{"formula": "MgGa2Se2Te2", "sg": "P1", "xc": "PBEsol", "bulk modulus B [GPa]": 31}
{"formula": "MgAl2Se4", "sg": "P-42m", "xc": "rev-vdW-DF2", "bulk modulus B [GPa]": 42}
{"formula": "Ti5Cu", "sg": "Cmmm", "xc": "PBEsol", "bulk modulus B [GPa]": 122}
{"formula": "CaMgSb", "sg": "I4/mmm", "xc": "PET-OMAD-S (machine-learned potential)", "bulk modulus B [GPa]": 44}
{"formula": "TaNbWMo", "sg": "F-43m", "xc": "r²SCAN", "bulk modulus B [GPa]": 242}
{"formula": "Hf2LiGa", "sg": "Fm-3m", "xc": "PBEsol", "bulk modulus B [GPa]": 105}
{"formula": "CsRbAs2F8", "sg": "C2", "xc": "r²SCAN", "bulk modulus B [GPa]": 17}
{"formula": "RhZn2Al", "sg": "I-4m2", "xc": "PET-OMat-S (machine-learned potential)", "bulk modulus B [GPa]": 131}
{"formula": "SrLiSb", "sg": "P-6m2", "xc": "HISS+SOC", "bulk modulus B [GPa]": 34}
{"formula": "ZrMoGeS6", "sg": "P3m1", "xc": "rVV10", "bulk modulus B [GPa]": 43}
{"formula": "Cu2NiAl3", "sg": "P4/mmm", "xc": "PBEsol", "bulk modulus B [GPa]": 145}
{"formula": "NbNi2Si2", "sg": "I4/mmm", "xc": "HSE06", "bulk modulus B [GPa]": 212}